Computed values

1. m-Hf0.5Zr0.5O2 (011) slab in vacuum (P21/c, 8 cation layers), Hf and Zr in alternate planes, at -3% biaxial strain, bare: HSE06 on r²SCAN+rVV10 geometries (remark: not checked against measurements; the k-mesh can miss a band edge) electron affinity from the bulk band edge for the surface with the higher vacuum level 2.71 eV, depth of the bulk conduction band minimum below vacuum on the lower-vacuum-level side 2.61 eV
2. polar o-phase (Pca21) ZrO2 (100) film with 6 layers of metal ions and vacuum on both sides, polar axis c, with 4 H2O taken up on each face per 26 Å² cell: r²SCAN+rVV10 (remark: not checked against measurements; some molecules are loosely bound and turn easily; sensitive to the arrangement of H; the k-mesh can miss a band edge) electron affinity from the bulk band edge for the surface with the higher vacuum level 2.89 eV, depth of the bulk conduction band minimum below vacuum on the lower-vacuum-level side 1.33 eV